| Formula | Symmetry | Case | Method | Result |
|---|---|---|---|---|
| TiVMo2N4 | #187 | - | optB88-vdW | density of electronic states g(E) within roughly 0.4 eV on either side of the Fermi level 0.411 states/eV per atom |
| MgLa2Al7 | #115 | Pb_Al defect (site 2 of 5), 1 in 28 | MN12-SX | density of electronic states g(E) within roughly 0.4 eV on either side of the Fermi level 0.406 states/eV per atom |
| ScVPd14 | #123 | Vac_Pd× defect (site 4 of 5), 32-atom cell | GGA-PBEsol | density of electronic states g(E) within roughly 0.4 eV on either side of the Fermi level 1.107 states/eV per atom; spin polarization near the Fermi level 3.28 %; cell spin magnetic moment 0.541 Bohr magnetons; maximum spin magnetic moment on a single atom 0.282 Bohr magnetons |
| Ca2MgAl3 | #166 | Sn_Al defect, 1 in 24 | HSE03 | density of electronic states g(E) within roughly 0.4 eV on either side of the Fermi level 0.477 states/eV per atom |